Compound  Space group  Case  Theory  Result
Sr3Al3Ge2TaO14  P321  -  DD-RSH-CAM  theoretical Eg (direct) 8.064 eV
Ba2TiTaO6  Fm-3m  at 1.5 GPa  r²SCAN-L  volume 13.2 A^3/atom